Calculated properties

We ran rev-vdW-DF2 on solid C12H27B (SMILES CC(C)(C)B(C(C)(C)C)C(C)(C)C) (molecular crystal, space group P63) (remark: this method missed its lab check on differences between like compounds; this functional's sublimation energies depend on the pseudopotentials) and found that its static sublimation energy (no vibrations) is 78.8 kJ/mol, its sublimation enthalpy at 298 K is 75.7 kJ/mol, its energy to separate the crystal into unrelaxed molecules is 80.1 kJ/mol and its energy change of a free molecule on relaxing from its shape in the crystal is -1.3 kJ/mol.
We ran rev-vdW-DF2 on solid La(C13H23)3 (C13H23 has SMILES C=C(C=C([CH2-])C(C)(C)C)C(C)(C)C) (molecular crystal, space group P-1, 2 formula units per primitive cell) (remark: this method missed its lab check on differences between like compounds; this functional's sublimation energies depend on the pseudopotentials) and found that its static sublimation energy (no vibrations) is 172.9 kJ/mol, its sublimation enthalpy at 298 K (estimated as the static energy minus 2RT) is 168.0 kJ/mol, its energy to separate the crystal into unrelaxed molecules is 177.6 kJ/mol and its energy change of a free molecule on relaxing from its shape in the crystal is -4.7 kJ/mol.
We ran rev-vdW-DF2 on solid Mo(C6H6)(CO)3 (molecular crystal, space group P21/m, 2 formula units per primitive cell) (remark: this method missed its lab check on differences between like compounds; this functional's sublimation energies depend on the pseudopotentials) and found that its static sublimation energy (no vibrations) is 108.4 kJ/mol, its sublimation enthalpy at 298 K is 101.4 kJ/mol, its energy to separate the crystal into unrelaxed molecules is 112.2 kJ/mol and its energy change of a free molecule on relaxing from its shape in the crystal is -3.8 kJ/mol.